Simulation summary

[DFT-PBEsol] orthorhombic TiNb3B4 (titanium niobium boride) (space group Pmm2, No. 25): elastic-constant Debye temperature TD = 803.6 K